{"formula": "[Ti(C₁₀H₁₄N₂O₈)(H₂O)₂]2+ in water", "case": "dodecahedral, singlet, ligand bound by 2 amine N and 4 carboxyl O, protonated at carboxyl O ×2; ligand, in any protonation state: ethylenediaminetetraacetate", "xc": "B3LYP-D4/C-PCM with no outer waters", "shortest Ti–ligand bond distance among the carboxyl O donors [Å]": 1.906, "length of the longest titanium–carboxyl oxygen bond [Å]": 2.117, "minimum Ti–N(amine) bond distance [Å]": 2.364, "d_max(Ti–N_amine) [Å]": 2.399, "shortest Ti–OH2 bond length [Å]": 2.192, "longest Ti–water bond distance [Å]": 2.247}